Relaxed structures from a DFT study of the reaction Sn-O-H* + ZnEt2 → Sn-O-ZnEt* + C2H6 (next cycle's ligand exchange; following O-H* + SnCl4 → O-SnCl3* + HCl and then O-SnCl3* + H2O → O-SnCl2(OH)* + HCl and then O-SnCl2(OH)* + H2O → O-SnCl(OH)2* + HCl and then O-SnCl(OH)2* + H2O → O-Sn(OH)3* + HCl; the grafted Sn is bonded to one O and one OH of the surface) on α-cristobalite SiO2(101) with 4.9 single silanols per nm²

They can include metastable forms, forms that only their symmetry keeps from distorting, and reference structures, such as a clean host or a free molecule. Many lattices were held, and may come from another functional. Learned potentials proposed many of the starting structures, and made any amorphous part.

A slab (2 C, 22 H, 67 O, 32 Si, 1 Sn and 1 Zn atoms), relaxed in r2SCAN+rVV10 with the first 40 atoms held:
125
Lattice="12.8567 0 0 -2.0524 12.6918 0 0 0 27.5" pbc="T T F"
H 7.08 2.814 6
H 3.353 5.987 6
H -0.375 9.16 6
H 8.755 12.333 6
H 1.73 0.184 6.474
H 10.859 3.357 6.474
H 7.132 6.53 6.474
H 3.405 9.703 6.474
O 5.86 1.102 7.332
O 2.133 4.275 7.332
O 11.262 7.448 7.332
O 7.535 10.621 7.332
Si 6.589 2.542 7.355
Si 2.862 5.715 7.355
Si -0.866 8.888 7.355
Si 8.264 12.061 7.355
Si 2.254 0.294 7.843
O 9.266 0.518 7.774
Si 11.383 3.467 7.843
O 5.539 3.691 7.774
Si 7.656 6.64 7.843
O 1.812 6.864 7.774
Si 3.929 9.813 7.843
O 10.942 10.037 7.774
O 0 2.816 7.898
O 9.129 5.989 7.898
O 5.402 9.162 7.898
O 1.675 12.335 7.898
Si 5.232 0.017 8.345
O 2.383 1.84 8.29
Si 1.505 3.19 8.345
O 11.512 5.013 8.29
Si 10.634 6.363 8.345
O 7.785 8.186 8.29
Si 6.907 9.536 8.345
O 4.058 11.358 8.29
O 7.806 2.577 8.414
O 4.078 5.75 8.414
O 0.351 8.923 8.414
O 9.48 12.096 8.414
Si 9.111 1.721 8.85
Si 10.77 11.236 8.848
O 10.409 2.681 8.863
Si 5.378 4.891 8.852
O 6.678 5.85 8.866
Si 1.651 8.067 8.853
O 2.956 9.02 8.868
O -0.773 12.182 8.87
O 5.248 0.62 9.847
O 1.545 3.827 9.826
O 10.686 7.021 9.813
O 6.906 10.182 9.828
O 8.963 1.144 10.348
O 5.196 4.297 10.344
O 10.472 10.647 10.32
O 1.47 7.494 10.356
O 0.194 2.087 11.246
O 9.236 5.32 11.174
Si 10.019 6.734 11.246
Si 4.634 0.372 11.323
Si 0.921 3.533 11.282
O 5.523 8.516 11.293
Si 6.302 9.942 11.302
O 1.806 11.641 11.324
O -0.136 4.706 11.636
O 8.985 7.918 11.6
O 3.621 1.578 11.686
O 5.294 11.125 11.72
O -0.323 10.114 11.82
Si 11.067 10.782 11.816
Si 9.481 1.372 11.868
Si 5.712 4.491 11.867
Si 1.943 7.669 11.892
O 10.944 0.739 12.113
O 7.194 3.89 12.081
O 3.432 7.075 12.122
O 9.611 2.942 12.232
O 5.825 6.065 12.23
O -1.621 12.33 12.242
Si 8.735 4.291 12.328
Si 1.136 10.572 12.345
O 5.812 0.397 12.431
Si 12.505 1.046 12.374
O 2.088 3.586 12.399
O 11.18 6.73 12.372
Si 4.984 7.427 12.357
O 2.035 9.217 12.352
O 7.501 9.944 12.385
Si -0.369 5.857 12.749
O 8.417 0.641 12.823
Si 3.404 2.73 12.813
O 4.689 3.719 12.847
O 0.917 6.84 12.832
Si 8.785 9.038 12.753
O 10.091 9.99 12.843
Si 5.124 12.301 12.832
O -0.105 1.693 13.847
O 8.937 5.01 13.78
O 1 11.202 13.814
O 5.161 8.038 13.876
H 0.812 1.687 14.164
H 9.83 4.939 14.151
O -0.752 5.193 14.186
H 6.069 8.225 14.166
O 8.404 8.308 14.16
O 3.053 2.114 14.262
H 8.702 7.395 14.271
O 5.029 11.777 14.35
H -0.267 4.411 14.469
H 2.876 5.865 14.571
H 4.566 10.947 14.644
H 3.702 1.553 14.746
H 5.63 0.389 15.343
Zn 3.365 8.155 15.338
O 3.467 9.981 15.409
Sn 1.997 11.23 15.499
O 4.702 0.391 15.632
C 2.984 6.286 15.578
H 3.894 5.839 15.996
H 0.847 6.357 16.021
C 1.769 5.948 16.44
H 1.636 4.862 16.527
H -0.205 10.852 16.531
O 0.686 10.896 16.898
H 1.867 6.34 17.456

A slab (2 C, 22 H, 67 O, 32 Si, 1 Sn and 1 Zn atoms), relaxed in r2SCAN+rVV10 with the first 40 atoms held:
125
Lattice="12.8567 0 0 -2.0524 12.6918 0 0 0 27.5" pbc="T T F"
H 7.08 2.814 6
H 3.353 5.987 6
H -0.375 9.16 6
H 8.755 12.333 6
H 1.73 0.184 6.474
H 10.859 3.357 6.474
H 7.132 6.53 6.474
H 3.405 9.703 6.474
O 5.86 1.102 7.332
O 2.133 4.275 7.332
O 11.262 7.448 7.332
O 7.535 10.621 7.332
Si 6.589 2.542 7.355
Si 2.862 5.715 7.355
Si -0.866 8.888 7.355
Si 8.264 12.061 7.355
Si 2.254 0.294 7.843
O 9.266 0.518 7.774
Si 11.383 3.467 7.843
O 5.539 3.691 7.774
Si 7.656 6.64 7.843
O 1.812 6.864 7.774
Si 3.929 9.813 7.843
O 10.942 10.037 7.774
O 0 2.816 7.898
O 9.129 5.989 7.898
O 5.402 9.162 7.898
O 1.675 12.335 7.898
Si 5.232 0.017 8.345
O 2.383 1.84 8.29
Si 1.505 3.19 8.345
O 11.512 5.013 8.29
Si 10.634 6.363 8.345
O 7.785 8.186 8.29
Si 6.907 9.536 8.345
O 4.058 11.358 8.29
O 7.806 2.577 8.414
O 4.078 5.75 8.414
O 0.351 8.923 8.414
O 9.48 12.096 8.414
Si 9.111 1.722 8.847
Si 10.771 11.236 8.85
O 10.409 2.681 8.863
Si 5.379 4.891 8.85
O 6.678 5.851 8.866
Si 1.652 8.066 8.855
O 2.955 9.021 8.868
O -0.773 12.182 8.869
O 5.249 0.62 9.846
O 1.546 3.831 9.824
O 10.687 7.023 9.813
O 6.894 10.175 9.831
O 8.958 1.147 10.344
O 5.195 4.293 10.34
O 10.475 10.658 10.327
O 1.486 7.488 10.359
O 0.176 2.101 11.236
O 9.208 5.346 11.17
Si 10.008 6.751 11.242
Si 4.622 0.385 11.318
Si 0.912 3.543 11.275
O 5.48 8.544 11.318
Si 6.281 9.959 11.305
O 1.786 11.66 11.329
O -0.141 4.723 11.619
O 8.983 7.945 11.587
O 3.612 1.6 11.66
O 5.293 11.164 11.709
Si 11.053 10.801 11.831
Si 9.473 1.397 11.86
Si 5.703 4.5 11.864
Si 1.932 7.681 11.904
O -0.338 10.134 11.851
O 10.93 0.756 12.115
O 7.183 3.902 12.092
O 9.612 2.969 12.208
O 5.809 6.077 12.21
O 3.414 7.087 12.185
Si 8.724 4.309 12.324
O 2.024 9.234 12.334
O -1.636 12.352 12.253
O 5.793 0.416 12.435
Si 12.49 1.067 12.372
O 2.074 3.591 12.397
O 11.16 6.731 12.377
Si 4.971 7.438 12.38
O 7.479 9.955 12.388
Si 1.129 10.587 12.354
Si -0.383 5.862 12.744
Si 8.767 9.053 12.748
O 8.398 0.689 12.819
Si 3.393 2.736 12.801
O 4.676 3.73 12.843
O 0.889 6.861 12.833
O 10.066 10.011 12.848
Si 5.118 12.335 12.826
O -0.123 1.741 13.836
O 8.935 5.02 13.78
O 1.019 11.212 13.828
O 5.206 8.017 13.905
H 9.834 4.959 14.138
O 8.369 8.303 14.142
H 0.782 1.689 14.179
O 3.052 2.098 14.243
O -0.75 5.165 14.172
H 6.135 8.163 14.157
H 8.706 7.405 14.264
O 5.039 11.812 14.343
H -0.346 4.31 14.362
H 3.095 5.386 14.418
H 4.58 10.972 14.625
H 3.711 1.552 14.728
H 1.65 5.756 15.346
O 3.506 10.002 15.325
H 5.646 0.431 15.351
C 2.695 5.45 15.434
Sn 2.039 11.246 15.484
O 4.72 0.418 15.647
Zn 3.632 8.2 15.585
H 2.715 4.436 15.849
C 3.494 6.424 16.304
H 4.522 6.065 16.433
O 0.735 10.893 16.887
H 3.059 6.487 17.307
H 0.932 11.379 17.696

A slab (2 C, 22 H, 67 O, 32 Si, 1 Sn and 1 Zn atoms), relaxed in r2SCAN+rVV10 with the first 40 atoms held:
125
Lattice="12.8567 0 0 -2.0524 12.6918 0 0 0 27.5" pbc="T T F"
H 7.08 2.814 6
H 3.353 5.987 6
H -0.375 9.16 6
H 8.755 12.333 6
H 1.73 0.184 6.474
H 10.859 3.357 6.474
H 7.132 6.53 6.474
H 3.405 9.703 6.474
O 5.86 1.102 7.332
O 2.133 4.275 7.332
O 11.262 7.448 7.332
O 7.535 10.621 7.332
Si 6.589 2.542 7.355
Si 2.862 5.715 7.355
Si -0.866 8.888 7.355
Si 8.264 12.061 7.355
Si 2.254 0.294 7.843
O 9.266 0.518 7.774
Si 11.383 3.467 7.843
O 5.539 3.691 7.774
Si 7.656 6.64 7.843
O 1.812 6.864 7.774
Si 3.929 9.813 7.843
O 10.942 10.037 7.774
O 0 2.816 7.898
O 9.129 5.989 7.898
O 5.402 9.162 7.898
O 1.675 12.335 7.898
Si 5.232 0.017 8.345
O 2.383 1.84 8.29
Si 1.505 3.19 8.345
O 11.512 5.013 8.29
Si 10.634 6.363 8.345
O 7.785 8.186 8.29
Si 6.907 9.536 8.345
O 4.058 11.358 8.29
O 7.806 2.577 8.414
O 4.078 5.75 8.414
O 0.351 8.923 8.414
O 9.48 12.096 8.414
Si 9.111 1.721 8.849
Si 10.77 11.236 8.847
O 10.409 2.681 8.864
Si 5.379 4.891 8.852
O 6.679 5.85 8.867
Si 1.652 8.068 8.851
O 2.956 9.021 8.868
O -0.773 12.182 8.87
O 5.249 0.62 9.847
O 1.542 3.826 9.828
O 10.686 7.015 9.817
O 6.905 10.181 9.828
O 8.96 1.141 10.346
O 5.194 4.301 10.345
O 10.473 10.645 10.319
O 1.474 7.495 10.354
O 0.187 2.087 11.246
O 9.234 5.314 11.179
Si 4.632 0.369 11.32
Si 0.917 3.531 11.284
Si 10.019 6.727 11.251
O 5.527 8.506 11.287
Si 6.301 9.936 11.3
O 1.8 11.639 11.314
O -0.137 4.705 11.643
O 8.985 7.912 11.605
O 3.619 1.574 11.684
O 5.287 11.115 11.72
O -0.324 10.111 11.824
Si 11.066 10.781 11.816
Si 9.478 1.365 11.866
Si 5.71 4.488 11.869
Si 1.945 7.674 11.89
O 10.94 0.731 12.112
O 7.19 3.885 12.08
O 3.431 7.077 12.127
O 9.607 2.934 12.234
O 5.822 6.06 12.242
O -1.621 12.329 12.238
Si 8.731 4.282 12.33
O 2.038 9.221 12.349
Si 1.136 10.575 12.343
O 5.807 0.387 12.433
Si 12.501 1.043 12.372
O 2.086 3.58 12.399
O 11.175 6.719 12.382
Si 4.984 7.427 12.359
O 7.499 9.941 12.384
O 8.412 0.631 12.819
Si 3.401 2.724 12.812
O 4.686 3.714 12.846
Si -0.366 5.858 12.757
O 0.913 6.849 12.824
Si 8.783 9.036 12.753
O 10.088 9.989 12.841
Si 5.12 12.291 12.832
O -0.111 1.687 13.847
O 8.928 4.997 13.786
O 1.007 11.212 13.808
O 5.165 8.05 13.873
H 0.805 1.682 14.163
H 9.816 4.922 14.164
O -0.721 5.2 14.202
H 6.075 8.23 14.162
O 8.397 8.314 14.164
O 3.052 2.108 14.262
H 8.708 7.408 14.288
O 5.028 11.769 14.35
H -0.24 4.408 14.468
H 2.604 5.92 14.62
H 4.566 10.939 14.646
H 3.703 1.547 14.745
H 5.045 5.558 15.245
H 5.627 0.394 15.347
Zn 3.366 8.151 15.345
O 3.469 9.977 15.41
Sn 2.002 11.227 15.494
O 4.699 0.391 15.635
C 3.004 6.275 15.576
H 3.996 4.391 16.038
C 4.236 5.458 15.975
H 2.202 6.155 16.312
H -0.203 10.917 16.553
H 4.634 5.761 16.947
O 0.698 10.866 16.894

A slab (2 C, 22 H, 67 O, 32 Si, 1 Sn and 1 Zn atoms), relaxed in r2SCAN+rVV10 with the first 40 atoms held:
125
Lattice="12.8567 0 0 -2.0524 12.6918 0 0 0 27.5" pbc="T T F"
H 7.08 2.814 6
H 3.353 5.987 6
H -0.375 9.16 6
H 8.755 12.333 6
H 1.73 0.184 6.474
H 10.859 3.357 6.474
H 7.132 6.53 6.474
H 3.405 9.703 6.474
O 5.86 1.102 7.332
O 2.133 4.275 7.332
O 11.262 7.448 7.332
O 7.535 10.621 7.332
Si 6.589 2.542 7.355
Si 2.862 5.715 7.355
Si -0.866 8.888 7.355
Si 8.264 12.061 7.355
Si 2.254 0.294 7.843
O 9.266 0.518 7.774
Si 11.383 3.467 7.843
O 5.539 3.691 7.774
Si 7.656 6.64 7.843
O 1.812 6.864 7.774
Si 3.929 9.813 7.843
O 10.942 10.037 7.774
O 0 2.816 7.898
O 9.129 5.989 7.898
O 5.402 9.162 7.898
O 1.675 12.335 7.898
Si 5.232 0.017 8.345
O 2.383 1.84 8.29
Si 1.505 3.19 8.345
O 11.512 5.013 8.29
Si 10.634 6.363 8.345
O 7.785 8.186 8.29
Si 6.907 9.536 8.345
O 4.058 11.358 8.29
O 7.806 2.577 8.414
O 4.078 5.75 8.414
O 0.351 8.923 8.414
O 9.48 12.096 8.414
Si 9.109 1.721 8.848
Si 10.778 11.238 8.849
O 10.409 2.678 8.867
Si 5.377 4.892 8.855
O 6.681 5.846 8.866
Si 1.649 8.064 8.851
O 2.953 9.021 8.867
O -0.773 12.191 8.867
O 5.254 0.661 9.829
O 1.545 3.836 9.822
O 10.644 7.004 9.827
O 6.928 10.163 9.833
O 8.946 1.132 10.347
O 5.177 4.313 10.349
O 1.446 7.472 10.34
O 10.557 10.661 10.338
O 0.119 2.154 11.23
O 1.787 11.664 11.234
Si 4.588 0.404 11.273
Si 0.893 3.577 11.27
O 9.216 5.36 11.284
Si 10.005 6.774 11.29
O 5.502 8.49 11.283
Si 6.302 9.892 11.29
O -0.134 4.774 11.615
O 9 7.986 11.648
O 5.278 11.107 11.642
O 3.581 1.598 11.657
Si -1.755 10.854 11.85
Si 9.464 1.37 11.864
Si 5.687 4.508 11.876
Si 1.96 7.662 11.864
O -0.291 10.192 11.992
O 10.923 0.742 12.131
O 7.156 3.865 12.067
O 3.426 7.027 12.068
O 9.562 2.932 12.232
O 2.101 9.23 12.238
O -1.597 12.418 12.226
O 5.816 6.067 12.268
Si 1.234 10.594 12.329
O 5.778 0.418 12.389
Si 12.48 1.102 12.366
O 2.049 3.593 12.398
Si 8.682 4.285 12.377
O 11.191 6.778 12.389
Si 4.959 7.431 12.402
O 7.462 9.948 12.411
Si 5.081 12.305 12.69
O 8.4 0.588 12.819
Si 3.368 2.742 12.797
O 4.658 3.719 12.844
Si -0.358 5.905 12.757
O 0.92 6.898 12.841
Si 8.804 9.114 12.803
O 10.073 10.113 12.847
O -0.14 1.769 13.835
O 1.389 11.246 13.79
O 8.789 4.886 13.877
O 5.215 8.043 13.869
H 0.772 1.738 14.164
O 3.015 2.096 14.236
H 9.664 5.129 14.203
O -0.682 5.2 14.186
O 4.774 11.643 14.196
H -0.381 4.291 14.307
O 8.647 8.478 14.279
H 4.557 8.574 14.396
H 5.256 10.833 14.432
H 7.83 7.996 14.451
H 3.653 1.518 14.704
Sn 2.712 11.184 15.223
O 3.708 9.518 15.428
O 4.779 0.424 15.645
H 5.668 0.798 15.649
Zn 2.851 8.617 16.824
O 1.711 10.474 16.821
H 0.968 10.931 17.226
H 2.334 6.318 17.635
C 2.402 7.289 18.136
H 0.247 7.646 18.21
H 3.243 7.211 18.835
C 1.106 7.604 18.885
H 1.158 8.568 19.401
H 0.885 6.843 19.642
